First-principles data

When the band of the O-H stretch of weakly hydrogen-bonded OH bonded to B (one mode per cell) at the reacting site before the step B-O-H* + HfCl4 → B-O-HfCl3* + HCl (earlier: BCl3 binds at O-H and loses Cl as HCl, then H2O replaces the grafted group's Cl with OH, releasing HCl (twice)) on α-cristobalite SiO$_2$(101) with a single-silanol density of 4.9 nm⁻² (cell area 1.6 nm²) is calculated with r2SCAN+rVV10 (remark: such values missed their lab check in r2SCAN+rVV10), the harmonic wavenumber is 3730 cm-1 and the harmonic wavenumber with D in place of H is 2715 cm-1.
We ran binary-encounter-Bethe (BEB) theory on Hartree-Fock orbitals with an ωB97M-V threshold on gaseous TiF2(NMe2) (name: (dimethylamido)difluorotitanium) (remark: not checked against measurements) and found that its total electron-impact ionization cross section at 8 eV is 0.0103 Å² and its total electron-impact ionization cross section at 10 eV is 0.145 Å².